DFT results

Mo-site Fe in free-standing 2H-MoTe<sub>2</sub> single layer | HSE06 (remark: such sites, shapes and spins missed their lab check) | distance from the Fe atom to its nearest neighbour, Te (charge +2): 2.65 Å | Bader charge of the Fe atom (charge +2): 0.52 e | distance from the Fe atom to its nearest neighbour, Te (charge +1): 2.62 Å | Bader charge of the Fe atom (charge +1): 0.49 e | distance from the Fe atom to its nearest neighbour, Te (charge 0): 2.62 Å | Bader charge of the Fe atom (charge 0): 0.53 e